Compound  System  Functional  Remark  Thermochemical threshold energy at 0 K [eV]
gas-phase DEA reaction VF₅ + e⁻ → VF₄⁻ + F  -  r2SCAN-D4//ωB97X-D3(BJ)  not checked against measurements  0.86
the gas-phase dissociative electron attachment e⁻ + CuCl(C2H4) → Cu(C2H4) + Cl⁻  -  r2SCAN-D4//ωB97X-D3(BJ)  not checked against measurements  1.78
electron-impact cracking of GaClBr gas to GaBr⁺ + Cl + 2e⁻  -  ωB97M-V//ωB97X-D3(BJ)  not checked against measurements  11.63
gas-phase ion-pair dissociation e⁻ + PH₂F → PH₂⁺ + F⁻ + e⁻  -  PBE0-D3(BJ)//ωB97X-D3(BJ)  not checked against measurements  11.36
gas-phase dissociative ionization e⁻ + ZnMe(NCO) → Zn(NCO)⁺ + CH3 + 2 e⁻  -  B2GP-PLYP-D3(BJ)//ωB97X-D3(BJ)  not checked against measurements  12.16
Cl atom elimination upon electron attachment to isolated BCl₃(NH₃) yielding BCl₂(NH₃)⁻ as fragments held weakly together  -  PBE0-D3(BJ)//ωB97X-D3(BJ)  not checked against measurements  4.63
gas-phase dissociative ionization e⁻ + CoCl(tmeda) → CoCl + tmeda⁺ + 2 e⁻  tmeda: tetramethylethylenediamine  r2SCAN-D4//ωB97X-D3(BJ)  not checked against measurements; the double hybrid and the other functionals disagree  8.94
electron-impact cracking of OsH₃ gas to OsH₂⁺ + H + 2e⁻  -  ωB97M-V//ωB97X-D3(BJ)  not checked against measurements  11.30
gas-phase dissociative electron attachment e⁻ + Si(OH)2(OMe)2 → Si(OH)2(OMe) + OCH3⁻  -  B2GP-PLYP-D3(BJ)//ωB97X-D3(BJ)  not checked against measurements  3.80
gas-phase dissociative ionization e⁻ + GeCl(NMe2) → GeCl + NMe2⁺ + 2 e⁻  -  PBE0-D3(BJ)//ωB97X-D3(BJ)  not checked against measurements; a ground state's spin is unsure; the ion is taken intact, though it has a lower isomer  11.91
gas-phase dissociative ionization e⁻ + c-C3H6 → C3H5⁺ (SMILES [CH]1CC1) (rearranged) + H + 2 e⁻  parent molecule: cyclopropane  B2GP-PLYP-D3(BJ)//ωB97X-D3(BJ)  this method's mean absolute error is over its lab check's limit  11.24
the gas-phase dissociative ionization e⁻ + SiCl3(OSiH3) → SiCl2(OSiH3)⁺ + Cl + 2 e⁻  -  ωB97M-V//ωB97X-D3(BJ)  not checked against measurements  12.06
gas-phase dissociative ionization e⁻ + AlEt2Cl → AlEt2⁺ + Cl + 2 e⁻  -  CCSD(T)//ωB97X-D3(BJ)  not checked against measurements  11.34
gas-phase dissociative ionization e⁻ + W(O)Me → WO + CH3⁺ + 2 e⁻  -  B2GP-PLYP-D3(BJ)//ωB97X-D3(BJ)  not checked against measurements; a ground state's spin is unsure  12.40
dissociative electron ionisation of an isolated As(NCO)₃ molecule into As(NCO)₂⁺, neutral NCO and 2 outgoing electrons  -  ωB97M-V//ωB97X-D3(BJ)  not checked against measurements  11.28
gas-phase dissociative ionization e⁻ + CH2OMe → OCH3 + CH2⁺ + 2 e⁻  parent molecule: methoxymethyl radical  CCSD(T)//ωB97X-D3(BJ)  not checked against measurements  14.48